Calculated properties

[r2SCAN on HSE06 geometries] monoclinic ZrO₂ in P2₁/c, No. 14, Ir-for-Zr substitution (Ir_Zr), charge -2, spin 1/2, about C1 symmetry, nucleus: Ir with 4 O at 1.93 to 2.07 Å and 1 Zr at 2.83 Å, part of the defect and with the most spin (remark: transition-metal guests' couplings missed their lab check; this charge is never the stable one; the orbital term is left out, and may be large; the isotropic part lacks core polarization; in a test radical the isotropic part was over 25% off the all-electron value): anisotropic ¹⁹³Ir hyperfine constant b (A∥ = a + 2b) = -18.4 MHz